{"compound": "the reaction cyclo[CH(SiCl2)CHCHCHCH]* → cyclo[CH(SiCl)CHCHCHCH]* + Cl* on Si-terminated tetragonal MoSi2(112)", "method": "rev-vdW-DF2", "remark": "the surface itself rearranges", "Si-Cl separation at the saddle point for the dissociating bond [Å]": 2.92, "abs(ν_imag) at the TS, rigid slab [cm-1]": 84, "net QTAIM charge on the adsorbate in the transition state [e]": -2.73, "zero-point vibrational energy correction to the forward reaction barrier [eV]": -0.02}